LaI4 (P-1) by r2SCAN+rVV10 → density 4.97 g/cm^3, signed distance to the hull of all other phases (positive above) 30 meV per atom, cohesive energy Ec 3.37 eV/atom
PbAs2O4 (P21/c) by DFT-r2SCAN → density 5.73 g/cm^3, signed distance to the hull of all other phases (positive above) -18 meV per atom, cohesive energy Ec 4.19 eV/atom; vs experimental value: PbAs2O4 (phase not stated): density 5.85 g/cm³ (298 K)
nickel oxide Ni9O10 (P-1, triclinic) by r2SCAN+U+rVV10 → shear modulus μ 100 GPa, elastic modulus (E) 256 GPa
BiTh3Te2 (P4/mmm), temperature: 1200 by PET-MAD, by classical dynamics → linear thermal expansivity α averaged over 300–1200 K in MD with a foundation potential 15.6 ×10⁻⁶ K⁻¹
magnesium metavanadate (10-1) surface (C2/m, monoclinic) by DFT-r2SCAN → E_surf 0.59 J/m^2
Th2Ag (I4/mcm), (211) surface by r2SCAN+rVV10 → E_surf 1.35 J/m^2
Fe2CoSn3 (Cmmm) by DFT-r2SCAN → incompressibility 94 GPa
La16Pd31SnB32C16 (I-42m) by DFT-r2SCAN → formation energy per atom -0.56 eV/atom